Calculated properties

Measurements on CaO2 (I4/mmm) find a density of 3.23 g/cm³ and a = 5.01 Å (C11, CaC2 type, face-centred tetragonal cell). When tetragonal CaO2 in I4/mmm is calculated with PBE, the crystal density is 3.118 g/cm3, the average nearest-neighbor distance is 1.824 Å, the unit-cell parameter a is 3.286 Å, the cell parameter along the c axis is 7.111 Å and the ⟨d⟩ from the Ca site to its 10 NNs is 2.515 Å.
When YSc2Al2N5 in R-3m, no. 166 is calculated with PBEsol, the crystal density is 4.731 g/cm3, the average nearest-neighbor distance is 2.171 Å, the unit-cell parameter a is 3.122 Å, the cell parameter along the c axis is 37.77 Å and the ⟨d⟩ from the Al site to its 6 NNs is 2.122 Å.
We ran PBEsol on YInGa2N4 in Pmmm, no. 47 and found that its crystal density is 7.040 g/cm3, its average nearest-neighbor distance is 2.254 Å, its unit-cell parameter a is 3.226 Å, its lattice parameter b is 4.594 Å, its cell parameter along the c axis is 6.352 Å and its ⟨d⟩ from the Ga site to its 6 NNs is 2.275 Å.
We ran PBE on Ba2SnRuO6 in C2/m, no. 12 and found that its crystal density is 6.833 g/cm3, its average nearest-neighbor distance is 2.193 Å, its unit-cell parameter a is 11.06 Å, its lattice parameter b is 3.296 Å, its cell parameter along the c axis is 7.869 Å and its conventional unit cell angle β is 90.29 °.
When TaNbP2 in P1 (Imm2 order) is calculated with PBEsol, the crystal density is 8.989 g/cm3 and the average nearest-neighbor distance is 2.515 Å.
We ran PBE on PbSi2Ge3 in C2221 and found that its crystal density is 5.308 g/cm3, its average nearest-neighbor distance is 2.487 Å, its unit-cell parameter a is 5.884 Å, its lattice parameter b is 17.50 Å and its cell parameter along the c axis is 5.848 Å.
When Hf2SnSe6 in Immm, no. 71 is calculated with PBE, the crystal density is 7.130 g/cm3, the average nearest-neighbor distance is 2.795 Å, the unit-cell parameter a is 4.869 Å, the lattice parameter b is 6.812 Å, the cell parameter along the c axis is 13.33 Å and the ⟨d⟩ from the Sn site to its 8 NNs is 3.036 Å.
We ran PBEsol on SrZrO2Se in P4/mmm, no. 123 and found that its crystal density is 5.165 g/cm3, its average nearest-neighbor distance is 2.376 Å, its unit-cell parameter a is 4.167 Å, its cell parameter along the c axis is 5.366 Å and its ⟨d⟩ from the Se site to its 2 NNs is 2.683 Å.